Computed values

HfTiO4 in I-4m2, -2.4% biaxial strain in the (001) plane | DFT (PBE) | energy relative to the unstrained cell: 12.52 meV/atom | mean in-plane stress, positive in tension: -6.493 GPa
chalcopyrite magnesium silicon nitride in I-42d, +0.8% [001] uniaxial strain | DFT (r2SCAN) | energy relative to the unstrained cell: 0.195 meV/atom | uniaxial stress, positive in tension: 0.748 GPa
BaSrRu2O6 in Imm2, +3% uniaxial deformation along [010], cell otherwise fixed | SevenNet-0 (machine-learned potential) | energy relative to the unstrained cell: 6.808 meV/atom | uniaxial stress, positive in tension: 5.347 GPa
2H-SnS2 in P-3m1, -1.2% biaxial strain in the (0001) plane | PBE+D3(BJ) | energy relative to the unstrained cell: 3.143 meV/atom | mean in-plane stress, positive in tension: -1.849 GPa
Ba4Ti3O10 in Cmce, -2.4% uniaxial strain along [010] | MACE-MPA-0 (machine-learned potential) | energy relative to the unstrained cell: 4.935 meV/atom | uniaxial stress, positive in tension: -4.753 GPa
zinc-blende indium monophosphide, -2.25% [110] uniaxial strain | DFT (PBEsol) | energy relative to the unstrained cell: 3.671 meV/atom | uniaxial stress, positive in tension: -2.051 GPa
LaMn2Si2 in I4/mmm, +4.5% uniaxial deformation along [110], cell otherwise fixed | MACE-MPA-0 (machine-learned potential) | energy relative to the unstrained cell: 17.44 meV/atom | uniaxial stress, positive in tension: 6.614 GPa
SrAgBi in P63/mmc, +2.25% shear, axes [11-20] and [0001] | DFT (LDA) | energy relative to the unstrained cell: 1.175 meV/atom | shear stress: 0.599 GPa